First-principles data

According to r2SCAN meta-GGA, a Zn atom (bonded to 4 O; 3.61 Å from the defect) at an O vacancy (charge +2; the missing O was bonded to 1 Ga and 2 Zn; nearest metals Zn at 2.2 Å, Zn at 2.3 Å, Ga at 2.7 Å, Ga at 3.1 Å and Zn at 3.3 Å) in amorphous gallium-zinc oxide (1:5 Ga:Zn) (remark: such values missed their lab check; a learned potential made the glass; includes a lasting rearrangement of the glass) has a quadrupole coupling C_Q of ⁶⁷Zn of 26.4 MHz and a field-gradient asymmetry η of 0.50.
According to HSE06 on r²SCAN geometries, a Zn atom (neighbours O at 1.94, 1.96, 1.96 and 1.96 Å; nearest metal Ga at 3.11 Å; 3.59 Å from the defect) at an O vacancy (charge +2; the missing O was bonded to 2 Ga and 1 Zn; nearest metals Ga at 2.0 Å, Ga at 2.1 Å, Zn at 2.1 Å, Ga at 2.2 Å and Ga at 3.2 Å) in amorphous gallium-zinc oxide (1:1 Ga:Zn) (remark: such values missed their lab check; a learned potential made the glass; includes a lasting rearrangement of the glass) has a quadrupole coupling C_Q of ⁶⁷Zn of -9.7 MHz and a field-gradient asymmetry η of 0.50.
According to HSE06 on r²SCAN geometries, a Zn atom (bonded to 4 O; 2.74 Å from the defect) at interstitial H (charge +1; as a hydroxyl; nearest metals Zn at 2.3 Å, Zn at 2.6 Å, In at 2.7 Å, Ga at 2.7 Å and Zn at 2.7 Å) in amorphous phase of InGaZnO4 (270 K/ps quench) (remark: such values missed their lab check; a learned potential made the glass) has a quadrupole coupling C_Q of ⁶⁷Zn of 23.7 MHz.
At the LAK on r²SCAN geometries level, a Zn atom (bonded to 4 O; 3.80 Å from the defect) at an O vacancy holding two H (charge +2; as one H on metal and a hydroxyl; the missing O was bonded to 3 Ga; nearest metals Ga at 1.5 Å, Zn at 2.9 Å, Ga at 3.0 Å, Ga at 3.0 Å and Ga at 3.0 Å) in a-InGaZnO (In:Ga:Zn = 1:4:1) (remark: such values missed their lab check; a learned potential made the glass; includes a lasting rearrangement of the glass) shows a quadrupole coupling C_Q of ⁶⁷Zn of -21.0 MHz.
According to LAK on r²SCAN geometries, a Zn atom (bonded to 4 O; to 5 O without the defect; 3.26 Å from the defect) at interstitial H (charge +1; as a hydroxyl; nearest metals Zn at 2.3 Å, Zn at 2.5 Å, Zn at 2.5 Å, In at 2.6 Å and Zn at 2.7 Å) in amorphous indium-zinc oxide (1:2 In:Zn) (remark: such values missed their lab check; a learned potential made the glass) has a quadrupole coupling C_Q of ⁶⁷Zn of 22.7 MHz.
According to HSE06 on r²SCAN geometries, a Zn atom (bonded to 4 O; 3.52 Å from the defect) at an O vacancy holding two H (charge 0; as two H on metals; the missing O was bonded to 4 Zn; nearest metals Zn at 1.9 Å, Zn at 1.9 Å, Zn at 2.3 Å, Zn at 2.4 Å and Zn at 3.1 Å) in amorphous indium-zinc oxide (1:5 In:Zn) (remark: such values missed their lab check; a learned potential made the glass; the sign means little, as η is near 1) has a quadrupole coupling C_Q of ⁶⁷Zn of 14.5 MHz.
According to r2SCAN meta-GGA, a Zn atom (bonded to 4 O; to 5 O without the defect; 3.70 Å from the defect) at an O vacancy (charge 0; the missing O was bonded to 1 Ga and 3 Zn; nearest metals Zn at 1.4 Å, Zn at 1.8 Å, Zn at 1.8 Å, Ga at 3.2 Å and Zn at 3.2 Å) in amorphous gallium-zinc oxide (1:2 Ga:Zn) (remark: such values missed their lab check; a learned potential made the glass; includes a lasting rearrangement of the glass; the sign means little, as η is near 1) has a quadrupole coupling C_Q of ⁶⁷Zn of -27.1 MHz and a field-gradient asymmetry η of 1.
According to HSE06 on r²SCAN geometries, a Zn atom (bonded to 5 O; 3.97 Å from the defect) at interstitial H (charge +1; as a hydroxyl; nearest metals Zn at 2.3 Å, Zn at 2.3 Å, In at 2.5 Å, In at 2.6 Å and In at 2.7 Å) in amorphous indium-zinc oxide (5:1 In:Zn) (remark: such values missed their lab check; a learned potential made the glass) has a quadrupole coupling C_Q of ⁶⁷Zn of -21.4 MHz.
According to r²SCAN with semicore states, a Zn atom (bonded to 4 O at 1.93 to 2.02 Å) in amorphous indium-zinc oxide (1:3 In:Zn) (quenched structure 7, no defects) (remark: such values missed their lab check; a learned potential made the glass) has a quadrupole coupling C_Q of ⁶⁷Zn of 17.4 MHz.
According to LAK on r²SCAN geometries, a Zn atom (bonded to 4 O; 3.12 Å from the defect) at an O vacancy (charge +2; the missing O was bonded to 2 In and 1 Ga; nearest metals Ga at 2.0 Å, In at 2.4 Å, In at 2.4 Å, Zn at 3.1 Å and Ga at 3.3 Å) in a-InGaZnO (In:Ga:Zn = 2:1:2) (remark: such values missed their lab check; a learned potential made the glass) has a quadrupole coupling C_Q of ⁶⁷Zn of 16.8 MHz.
At the LAK on r²SCAN geometries level, a Zn atom (bonded to 5 O at 2.00 to 2.20 Å) in amorphous indium-zinc oxide (2:1 In:Zn) (quenched structure 7, no defects) (remark: such values missed their lab check; a learned potential made the glass) shows a quadrupole coupling C_Q of ⁶⁷Zn of -12.9 MHz.
At the LAK on r²SCAN geometries level, a Zn atom (bonded to 4 O; 3.09 Å from the defect) at an O vacancy (charge +2; the missing O was bonded to 2 In and 2 Zn; nearest metals Zn at 2.1 Å, In at 2.2 Å, In at 2.6 Å, Zn at 2.8 Å and Zn at 3.1 Å) in amorphous In-Ga-Zn oxide (In:Ga:Zn = 5:1:6) (remark: such values missed their lab check; a learned potential made the glass) shows a quadrupole coupling C_Q of ⁶⁷Zn of 13.0 MHz.
At the r2SCAN meta-GGA level, a Zn atom (bonded to 5 O; 2.47 Å from the defect) at an O vacancy (charge 0; the missing O was bonded to 1 Ga and 2 Zn; nearest metals Ga at 1.5 Å, Zn at 1.6 Å, Zn at 2.5 Å, Ga at 3.2 Å and Ga at 3.5 Å) in amorphous Ga-Zn oxide (Ga:Zn = 5:1) (remark: such values missed their lab check; a learned potential made the glass) shows a quadrupole coupling C_Q of ⁶⁷Zn of 28.3 MHz and a field-gradient asymmetry η of 0.79.
According to LAK on r²SCAN geometries, a Zn atom (bonded to 4 O at 1.92 to 2.08 Å) in a-InGaZnO (In:Ga:Zn = 2:1:3) (quenched structure 4, no defects) (remark: such values missed their lab check; a learned potential made the glass) has a quadrupole coupling C_Q of ⁶⁷Zn of 20.8 MHz.
According to r2SCAN meta-GGA, a Zn atom (bonded to 4 O; 3.14 Å from the defect) at an O vacancy holding two H (charge 0; as two H on metals; the missing O was bonded to 2 In, 1 Ga and 1 Zn; nearest metals Zn at 2.1 Å, Ga at 2.1 Å, In at 2.2 Å, In at 2.3 Å and In at 3.4 Å) in a-InGaZnO (In:Ga:Zn = 5:1:3) (remark: such values missed their lab check; a learned potential made the glass; the sign means little, as η is near 1) has a quadrupole coupling C_Q of ⁶⁷Zn of -29.2 MHz and a field-gradient asymmetry η of 0.93.
According to r2SCAN meta-GGA, a Zn atom (bonded to 4 O; 3.65 Å from the defect) at interstitial H (charge -1; as H on metal; nearest metals Zn at 1.7 Å, Ga at 1.7 Å, Ga at 2.8 Å, Ga at 3.0 Å and Ga at 3.4 Å) in amorphous gallium-zinc oxide (2:1 Ga:Zn) (remark: such values missed their lab check; a learned potential made the glass; usually not the lowest form at this charge) has a quadrupole coupling C_Q of ⁶⁷Zn of 21.9 MHz and a field-gradient asymmetry η of 0.22.